Simulation summary

Within SCAN, rock-salt SiC (Fm-3m) (remark: doubtful: it includes the strain energy of another functional's geometry) is found to have an energy difference ΔE with respect to the P3m1 phase of 824.7 meV atom⁻¹.

Within GGA-PBEsol, zinc-blende ZnS is found to have an energy difference ΔE with respect to the P3m1 phase of -0.87 meV atom⁻¹.

zinc-blende GeC (F-43m) was studied in SevenNet-0 (machine-learned potential), where its energy difference ΔE with respect to the P3m1 phase equals -4.32 meV atom⁻¹.

CuPt-ordered In₂PAs was studied in GGA-PBEsol, where its energy difference ΔE with respect to the P3m1 phase equals -1.70 meV atom⁻¹.

zinc-blende SiGe (F-43m) was studied in GGA-PBEsol, where its energy difference ΔE with respect to the P3m1 phase equals 0.95 meV atom⁻¹.

CdZnSe₂ (R3m) was studied in r2SCAN meta-GGA (remark: doubtful: it includes the strain energy of another functional's geometry), where its energy difference ΔE with respect to the P3m1 phase equals -2.19 meV atom⁻¹.